DFT results

UPdIn (P31m), neutral U vacancy, 27-atom cell
functional: rVV10
density of states within about 0.4 eV of the Fermi energy: 1.681 states/eV per atom
spin polarization P close to the Fermi level: 59.93 %
total spin moment m_s of the cell: 18.6 Bohr magnetons
largest local spin magnetic moment μ_spin: 2.113 Bohr magnetons

tetragonal LaSnSe (P4/nmm), neutral antisite Sn on the La sublattice (Sn(La)), simulation box of 24 atoms
functional: mBEEF
density of states within about 0.4 eV of the Fermi energy: 0.425 states/eV per atom

trigonal LaPdZn (P31m), Hf atom occupying a La lattice site (Hf(La)), 1 out of 9
functional: HSE06
density of states within about 0.4 eV of the Fermi energy: 0.574 states/eV per atom

TiPdZnAl (F-43m), (110) surface, 4.4 Å film
functional: r²SCAN
work function Φ: 4.45 eV